When an O atom (bonded to 1 Ga and 2 Zn; 2.01 Å from the defect) at interstitial H (charge +1; as a hydroxyl; nearest metals Ga at 2.4 Å, Zn at 2.5 Å, Zn at 2.6 Å, Zn at 2.8 Å and Ga at 2.9 Å) in gallium zinc oxide (amorphous, 1 Ga per 2 Zn) is calculated with LAK on r²SCAN geometries (remark: such values missed their lab check; a learned potential made the glass; includes a lasting rearrangement of the glass), the C_Q(¹⁷O) is 3.89 MHz.

When an O atom (bonded to 1 In, 1 Ga and 1 Zn; 3.81 Å from the defect) at an O vacancy with one H 2.7 Å away (charge -1; as H on metal; the missing O was bonded to 1 In and 3 Zn; the metals nearest to the vacant site are In at 1.4 Å, Zn at 2.2 Å, Zn at 2.4 Å, Zn at 3.0 Å and In at 3.2 Å) in non-crystalline InGaZnO₄ is calculated with DFT (r2SCAN) (remark: such values missed their lab check; a learned potential made the glass; metals trap two of the electrons, and in HSE06 such forms are almost never as stable as charge +1; includes a lasting rearrangement of the glass; the sign means little, as η is near 1), the C_Q(¹⁷O) is 4.25 MHz and the electric field gradient asymmetry parameter is 0.98.

When an O atom (bonded to 4 In; 2.98 Å from the defect) at an O vacancy holding one H (charge +1; as H on metal; the missing O was bonded to 4 In; nearest metals In at 2.3 Å, In at 2.4 Å, In at 2.5 Å, In at 2.6 Å and In at 3.5 Å) in non-crystalline In₂O₃ is calculated with HSE06 on r²SCAN geometries (remark: such values missed their lab check; a learned potential made the glass), the C_Q(¹⁷O) is -2.98 MHz.

We ran DFT (r2SCAN) on an O atom (bonded to 2 Ga and 1 Zn; 2.92 Å from the defect) at an O vacancy (charge 0; the missing O was bonded to 4 Zn; nearest metals Zn at 1.6 Å, Zn at 1.8 Å, Zn at 1.8 Å, Zn at 2.9 Å and Zn at 3.1 Å) in a-In–Ga–Zn–O with cation ratio In:Ga:Zn = 1:3:6 (remark: such values missed their lab check; a learned potential made the glass) and found that its C_Q(¹⁷O) is 5.41 MHz and its electric field gradient asymmetry parameter is 0.50.

When an O atom (bonded to 2 Ga and 1 Zn; 3.14 Å from the defect) at an O vacancy (charge 0; the missing O was bonded to 1 In and 2 Zn; nearest metals Zn at 1.6 Å, Zn at 1.6 Å, In at 2.1 Å, Zn at 2.8 Å and In at 3.0 Å) in a-In–Ga–Zn–O with cation ratio In:Ga:Zn = 1:1:2 is calculated with DFT (r2SCAN) (remark: such values missed their lab check; a learned potential made the glass), the C_Q(¹⁷O) is 6.00 MHz and the electric field gradient asymmetry parameter is 0.28.

When an O atom (bonded to 2 In and 2 Zn; to 2 In and 1 Zn without the defect; 3.24 Å from the defect) at interstitial H (charge -1; as a hydroxyl; nearest metals Zn at 2.5 Å, Zn at 2.7 Å, In at 2.8 Å, Zn at 2.8 Å and In at 3.1 Å) in amorphous In-Zn oxide (In:Zn = 1:2) is calculated with HSE06 on r²SCAN geometries (remark: such values missed their lab check; a learned potential made the glass; it may ionize in a larger cell; metals trap two of the electrons, and in HSE06 such forms are almost never as stable as charge +1; includes a lasting rearrangement of the glass), the C_Q(¹⁷O) is -2.68 MHz.

We ran LAK on r²SCAN geometries on an O atom (bonded to 2 Ga and 1 Zn; 2.88 Å from the defect) at an O vacancy holding two H (charge 0; as two H on metals; the missing O was bonded to 3 Ga; nearest metals Ga at 2.1 Å, Ga at 2.3 Å, Ga at 2.9 Å, Zn at 3.0 Å and Ga at 3.2 Å) in a-In–Ga–Zn–O with cation ratio In:Ga:Zn = 1:4:1 (remark: such values missed their lab check; a learned potential made the glass; includes a lasting rearrangement of the glass) and found that its C_Q(¹⁷O) is 5.13 MHz.

When an O atom (bonded to 2 In and 1 Ga at 1.93 to 2.08 Å) in a-In–Ga–Zn–O with cation ratio In:Ga:Zn = 2:3:1 (defect-free, quenched sample 8) is calculated with r²SCAN with semicore states (remark: such values missed their lab check; a learned potential made the glass), the C_Q(¹⁷O) is -4.95 MHz.